compound & system & functional & remark & result \\
\hline
non-crystalline SbTe (atomic ratio Sb:Te = 20:80) & - & r²SCAN+rVV10 & a learned potential made the glass & phonon heat capacity C$_{v}$(500 K) in the harmonic approximation 0.196 J/(g K); phonon heat capacity C$_{v}$(600 K) in the harmonic approximation 0.196 J/(g K) \\
amorphous Zr43Ta37Hf13Si7 oxide & - & r²SCAN+rVV10 & a learned potential made the glass; this method failed its lab check; its conductivities tend to be low & thermal conductivity at 300 K from Allen-Feldman theory 0.805 W/m·K; 300 K thermal diffusivity 0.343 mm²/s \\
non-crystalline ZrN (atomic ratio Zr:N = 80:20) & - & r2SCAN & a learned potential made the glass; this method failed its lab check & sum of electronic and vibrational thermal conductivities at 300 K 4.33 W/m·K; thermal conductivity (electronic, 300 K) 3.78 W/m·K; vibrational contribution to the thermal conductivity at 300 K 0.55 W/m·K \\
non-crystalline HfSiO (atomic ratio Hf:Si:O = 16.7:16.7:66.7) & Mo$_{Si}$, mean over sites & r2SCAN & the same calculation in HSE06 failed its lab check; a learned potential made the glass & charge-state transition level (2+/+) referenced to the VBM 1.47 eV; charge-state transition level (+/0) referenced to the VBM 2.42 eV; acceptor ionization energy (0/−) 3.36 eV \\